Computed values

[hybrid DFT (HSE06)] OSb₂Sr₄ [I4mm, tetragonal]: theoretical smallest direct gap = 1.679 eV, hole mass (harmonic mean over directions) = 0.302 m_e
[DFT (LDA)] ClLiSeZn [R3m, rhombohedral]: theoretical smallest direct gap = 1.877 eV
[hybrid DFT (HSE06)] LiMgH3 [R3c], +1.5% shear strain between [11-20] and [1-100]: theoretical smallest direct gap = 5.440 eV
[hybrid DFT (HSE06)] SrZrV2O8 [P-3m1]: theoretical smallest direct gap = 4.651 eV